Calculated properties

crystal  space group  functional  mean separation ⟨d⟩ between germanium and its 9 closest neighbors [Å]
GeSc2SiTi2  Imma  r²SCAN  2.781
Ca2GeMg2Sn  Imma  r²SCAN  3.072
GeHf2Si  Pmn21  r²SCAN  2.726